Computed values

At the r2SCAN with HSE06 band edges level, a Sn_i center in Ruddlesden–Popper Ba3Sn2O7 (in the growth limit that most favours this defect) (remark: further charges may be stable) shows a ΔE_f(q = +4) with the Fermi energy at the VBM of -4.37 eV, a ΔE_f(q = +3) with the Fermi energy at the VBM of -1.86 eV and a ΔE_f(q = +2) with the Fermi energy at the VBM of 0.07 eV.
According to r2SCAN with HSE06 band edges, Si on V's site in Ba2VN3 (Cmce) (in the growth that favours it most) has a ΔE_f(q = 0) with the Fermi energy at the VBM of 1.00 eV.
At the r2SCAN with HSE06 band edges level, a v_Al center in β-Ca3Al2N4 (in the growth limit that most favours this defect) shows a ΔE_f(q = +1) with the Fermi energy at the VBM of 3.33 eV.
At the r2SCAN with HSE06 band edges level, an Al_Mg center in wadsleyite (magnesium orthosilicate) (8g (0.25, 0.63, 0.25), in the defect's most favourable growth limit) (remark: further charges may be stable) shows a ΔE_f(q = +1) with the Fermi energy at the VBM of -3.54 eV.
At the r2SCAN+rVV10 with HSE06 band edges level, a Te_i center in Sr3TeS2 (Immm) (in the growth limit that most favours this defect) shows a ΔE_f(q = 0) with the Fermi energy at the VBM of 2.24 eV and a ΔE_f(q = -2) with the Fermi energy at the VBM of 6.51 eV.
At the r2SCAN with HSE06 band edges level, a Sn_Zn center in ZnSn2O5 (Cmcm) (in the growth limit that most favours this defect) (remark: further charges may be stable) shows a ΔE_f(q = 0) with the Fermi energy at the VBM of 0.61 eV.
According to r2SCAN with HSE06 band edges, Nb on Al's site in Ba2AlNbO6 (Fm-3m) (in the growth that favours it most) (remark: further charges may be stable) has a ΔE_f(q = +2) with the Fermi energy at the VBM of -6.76 eV, a ΔE_f(q = +1) with the Fermi energy at the VBM of -3.04 eV, a ΔE_f(q = 0) with the Fermi energy at the VBM of 0.76 eV and a ΔE_f(q = -1) with the Fermi energy at the VBM of 4.62 eV.
According to r2SCAN with HSE06 band edges, a La_Ba center in Ba3MgSb2O9 (P63/mmc) (2b site (0, 0, 0.25), under growth conditions most favorable to the defect) has a ΔE_f(q = +1) with the Fermi energy at the VBM of -2.02 eV and a ΔE_f(q = -1) with the Fermi energy at the VBM of 6.50 eV.
At the r2SCAN with HSE06 band edges level, a N_O center in ordered Hf0.875Zr0.125O2 (P-1) (2i, frac. coords. 0.39 0.85 0.98, growth conditions minimizing the defect's E_form) (remark: further charges may be stable) shows a ΔE_f(q = +2) with the Fermi energy at the VBM of -0.03 eV, a ΔE_f(q = 0) with the Fermi energy at the VBM of 2.54 eV and a ΔE_f(q = -1) with the Fermi energy at the VBM of 3.99 eV.
According to r2SCAN with HSE06 band edges, a S_N center in BaHfN2 (P4/nmm) (growth environment most conducive to this defect, lattice site 2c (0.25, 0.25, 0.68)) (remark: further charges may be stable) has a ΔE_f(q = +1) with the Fermi energy at the VBM of -0.32 eV.
At the r2SCAN with HSE06 band edges level, a Ce_Ca center in ordered Ba0.5Ca0.5O (Pnma) (in the growth limit that most favours this defect) (remark: further charges may be stable) shows a ΔE_f(q = 0) with the Fermi energy at the VBM of 0.56 eV.
At the r2SCAN+rVV10 with HSE06 band edges level, O vacancy in Ba2OSe (Pmn21) (in the growth that favours it most) (remark: further charges may be stable) shows a ΔE_f(q = +2) with the Fermi energy at the VBM of -3.53 eV, a ΔE_f(q = +1) with the Fermi energy at the VBM of -2.22 eV and a ΔE_f(q = 0) with the Fermi energy at the VBM of 0.26 eV.